Formula, Space group, Theory, q_Bader(Au) [e]
ThAuIn, P-62m, r2SCAN meta-GGA, -1.68
Y₂AuIn, No. 225, r2SCAN meta-GGA, -1.79
HfAuTl, No. 216, r2SCAN meta-GGA, -1.55
Ba₂AuBi, No. 225, r2SCAN meta-GGA, -1.03